According to PBEsol, the (100) orthorhombic intermetallic GaAl surface in Aem2 (18.3 Å thick layer) (remark: doubtful: it includes the strain energy of another functional's geometry) has a surface energy per unit area of 0.8 J/m^2.
According to PW91, the (11-20) rhombohedral HgCdSTe surface in R3m (8.7 Å thick layer) (remark: doubtful: it includes the strain energy of another functional's geometry) has a surface energy per unit area of 0.1 J/m^2.
At the PW91 level, the (100) facet of tetragonal potassium gold chloride (KAuCl₄) in I4/mcm (3.5 Å thick layer) (remark: doubtful: it includes the strain energy of another functional's geometry) shows a surface energy per unit area of 0.1 J/m^2.
At the PET-OMat-S (machine-learned potential) level, the (11-20) rhombohedral GaInAsSb surface in R3m (8.6 Å thick layer) shows a surface energy per unit area of 0.3 J/m^2.
According to LDA, the (001) surface of CoPtGeSi in P21 (11.0 Å film) (remark: doubtful: it includes the strain energy of another functional's geometry) has a surface energy per unit area of 1.2 J/m^2.
At the PBE level, the (110) orthorhombic intermetallic IrCuAl₂ surface in Cmme (10.8 Å thick layer) shows a surface energy per unit area of 1.6 J/m^2.
At the PET-OMat-S (machine-learned potential) level, the (11-20) facet of hexagonal molybdenum ruthenium nitride (MoRuN₂) in P6₃/mmc (4.3 Å thick layer) shows a surface energy per unit area of 1.7 J/m^2.
At the MACE-MPA-0 (machine-learned potential) level, the (001) cubic Co surface in Fd-3m (6.0 Å thick layer) shows a surface energy per unit area of 2.4 J/m^2. In experiments on Co (Fm-3m), the mean surface energy is 1.95 J/m² (solid-vapour, near melting point).